When a substitutional Sr impurity at the Ag site in AgVO3·H2O [Pnma, orthorhombic] is calculated with r²SCAN+rVV10 with HSE06 band edges, the transition level above valence band (+1/0) is 2.25 eV, the transition level below conduction band (+1/0) is 1.08 eV, the transition level above valence band (0/-1) is 2.84 eV and the transition level below conduction band (0/-1) is 0.50 eV.
We ran r²SCAN on the dilute limit of Cu doping in cubic dititanium carbide (remark: it replaces Ti; with a chemical potential of 0.0 eV for the replaced atom) and found that its heat of solution from its element is 2.88 eV.